DFT results

DD-r2SCAN gives Al on Si's site next to B on Si's site in HfSiO4 (I41/amd) (in its lowest form at each charge) (remark: not checked against measurements) a relaxation volume for q = -1, E<sub>F</sub> at the VBM of -0.4 Å³ and a relaxation volume at charge -1, Fermi level at the bottom of the conduction band of -4.3 Å³.